DFT results

rock-salt BaO (Fm-3m) by r²SCAN -> density 5.97 g/cm³, energy above competing phases -514 meV/atom, cohesive energy 5.19 eV/atom; vs measured: density 5.992 g/cm³, cohesive energy 5.12 eV per atom (atomization enthalpy at 298 K, from measured heats, thermochemical cycle)
C15 Laves phase BaPt$_{2}$ by r²SCAN -> magnetic moment 0.00 μB per atom
BaZn$_{2}$O$_{3}$ (#71) by Boltzmann equation in r2SCAN -> share of the lattice thermal conductivity that is tunnelling between modes at 300 K by the Boltzmann equation in r2SCAN 9.92 %, ratio of the best direction's lattice thermal conductivity to the worst's at 300 K by the Boltzmann equation in r2SCAN 1.10, lattice thermal conductivity in its worst direction at 300 K by the Boltzmann equation in r2SCAN 3.90 W/(m K), mean width of the phonons, as a share of their frequency, at 300 K by the Boltzmann equation in r2SCAN 4.78 %, mean lattice thermal conductivity at 300 K by the Boltzmann equation in r2SCAN 4.06 W/(m K), mean lattice thermal conductivity in r2SCAN at 300 K in grains of 50 nm 2.7 W/(m K)
Li2TeCl6 (P-31m) by HSE06 -> computed band gap 3.30 eV
Cd4 S2 Se1 Te1 (I-42m) by r2SCAN+rVV10 -> volume 28.1 Å³ per atom
La$_{2}$ZnFeO$_{6}$ (#148) by r²SCAN -> computed band gap 0.79 eV
Fe3GaGe2 (P6/mmm), (20-21) surface by r²SCAN -> work function 4.47 eV
Mg$_{2}$CdIn$_{5}$ (#55) by r²SCAN -> density 6.45 g/cm³, energy above competing phases 18 meV/atom, cohesive energy 2.13 eV/atom, states at Fermi level 0.38 per eV per atom
Co$_{7}$Ni$_{6}$ (#166) by r²SCAN -> magnetic moment 1.34 μB per atom
Na3HgF7 (P1) by r²SCAN -> bulk modulus 14 GPa
Ga2MoO6 (P42/mnm) by r²SCAN -> magnetic moment 0.00 μB per atom
α-iron(III) fluoride by r²SCAN -> magnetic moment 0.00 μB per atom
Cd$_{4}$SiSe$_{6}$ (#9) by r2SCAN+rVV10 -> lattice thermal conductivity in its best direction at 300 K by the Boltzmann equation in r2SCAN 1.07 W/(m K)
Mg$_{16}$InAl$_{12}$ (#217) by phonons alone in r2SCAN, at 300 K -> mean free path of electrons at 300 K in r2SCAN, with any correction for spin-orbit coupling 14.0 nm, phonon-limited resistivity at 300 K 16.06 μΩ cm
Ruddlesden-Popper Ba2ZrO4 (I4/mmm) by HSE06 -> computed least direct gap 4.79 eV
MgGa$_{2}$SnN$_{4}$ (#121) by PBEsol, with HSE06's band energies -> weighted electron mobility, the mobility times the density-of-states mass to the power 3/2 140 cm²/(V s), electron mobility along c 1700 cm²/(V s)